Simulation summary

1. surface reaction Mo(CH2CHCH2)(ads) + O(ads) → Mo(CH2CHCH)(ads) + OH(ads) on Mo(110): rev-vdW-DF2 (remark: this method missed its lab check) activation barrier from reactants adsorbed at infinite separation 1.23 eV
2. BN [F-43m], interstitial Na, charge +1, no free-carrier scattering, 1e20 defects/cm³: r2SCAN + T-matrix and Boltzmann transport (remark: this method missed its lab check on dopants that give free carriers; the defect's scattering is probably a little low) relative decrease in lattice thermal conductivity κL at 300 K 62 %, defect contribution to the thermal resistivity at 300 K 2.0 m K/kW
3. gaseous Ir(MeCp), name: (methylcyclopentadienyl)iridium: ωB97M-V without VV10//ωB97X-D3(BJ) (remark: not checked against measurements) mean electronic polarisability at zero frequency 18.1 Å^3
4. gaseous SO3⁺, doublet, cation of: sulfur trioxide: ωB97X-D3(BJ) harmonic normal-mode frequency no. 1 of 6 counted from the lowest 253 cm^-1, harmonic normal-mode frequency no. 2 of 6 counted from the lowest 418 cm^-1, harmonic normal-mode frequency no. 3 of 6 counted from the lowest 448 cm^-1, harmonic normal-mode frequency no. 4 of 6 counted from the lowest 836 cm^-1, harmonic normal-mode frequency no. 5 of 6 counted from the lowest 1233 cm^-1, harmonic normal-mode frequency no. 6 of 6 counted from the lowest 1536 cm^-1
5. one excess Mo atom in amorphous Si-rich silicon nitride (SiN) hydrogenated to 13 at.% H, cell average, taking the minimum-energy configuration from each cell: DD-PBE0 on r2SCAN geometries (remark: not checked against measurements; the glass is a bond-switching model; charge or spin leaves the guest in some cells) (2+/3+) thermodynamic transition level above the valence band edge 0.21 eV
6. reduced-density amorphous InGaZnO4 (ρ = 5.53 g cm⁻³), O atom (bonded to 1 In, 2 Ga and 1 Zn; to 1 In and 2 Ga without the defect; 3.09 Å from the defect) at interstitial H (charge -1; as a hydroxyl; nearest metals Ga at 2.4 Å, In at 2.8 Å, In at 2.8 Å, Ga at 2.9 Å and Zn at 2.9 Å): r2SCAN (remark: such values missed their lab check; a learned potential made the glass; it may ionize in a larger cell; metals trap two of the electrons, and in HSE06 such forms are almost never as stable as charge +1; includes a lasting rearrangement of the glass) C_Q(¹⁷O) -3.29 MHz, EFG asymmetry parameter η 0.62
7. orthorhombic Rh2Sb [Pnma], relaxed using the r2SCAN functional, b the shortest axis and c the longest: r2SCAN ballistic conductance per unit area across the (111) plane 0.349 ×10¹⁵ S/m²
8. reaction AlH(CH3)2* → Al(CH3)2* + H* on Al-terminated θ-CuAl2(001) precovered with 15.7 Al per nm², A = 1.46 nm²: harmonic transition-state theory on RPBE//rev-vdW-DF2 (remark: the surface itself rearranges) log10 of the forward rate constant in s⁻¹ at 200 °C 11.0, log10 of the forward rate constant in s⁻¹ at 300 °C 11.4, log10 of the forward rate constant in s⁻¹ at 400 °C 11.6, log10 of the backward rate constant in site⁻¹ s⁻¹ at 300 °C and unit coverages 10.8, log10 of the reaction probability per gas-surface collision at 300 °C -0.4
9. methylated amorphous SiO2 (a model of SiOCH), with 2.8 Si-CH3 and 1.4 OH per nm², reaction O-H* + AlH3(NMe3) → O-AlH2(NMe3)* + H2 (AlH3(NMe3) = trihydrido(trimethylamine)aluminium), 1.45 nm² cell: ωB97M-V//r2SCAN+rVV10 (remark: not checked against measurements; one patch of a glass that a learned potential made; the slab may have a lower form) ΔE_rxn (separated reactants → adsorbed products) -2.02 eV, ΔEr for non-interacting reactants going to non-interacting products -1.97 eV, byproduct desorption energy, E_des 0.05 eV
10. β-silicon nitride [P63/m], silicon self-interstitial, total spin moment of 1 μB in the -3 charge state and 0 μB in the -4 charge state, with a metastable structure in the -4 charge state: HISS (remark: an unsure charge correction; this method missed its lab check) (4−/3−) thermodynamic transition level above the valence band edge 6.26 eV, (4−/3−) thermodynamic transition level below the conduction band edge 0.37 eV
11. hexagonal WC (tungsten carbide) [P-6m2], free-standing (0001) slab, 4.12 nm thick,, conduction along [11-20] at 300 K, decomposed by atomic-sphere projection, 29 layers of atoms, each face ending in tungsten: r2SCAN proportion of conductance from surface states in the ballistic limit (weight within 5 Å of the surface exceeding 75%) 26 %
12. polar orthorhombic Hf0.5Zr0.5O2 (space group Pca2_1) with 6.25% of the cations replaced by In and 6.25% by Ta, zero pressure, single Hf14Zr14In2Ta2O64 SQS realization, lowest switching path found with all atoms free to move independently, 32 f.u.: r2SCAN+rVV10 transition-state cell volume normalized per cation site 33.14 Å^3, calculated electronic band gap (at the transition state) 4.2 eV